rhombohedral InAlAsSb (R3m), under biaxial strain of -3.6% in the (0001) plane
functional: GGA-PBE
remark: without LO-TO splitting
top optical phonon: 343 cm⁻¹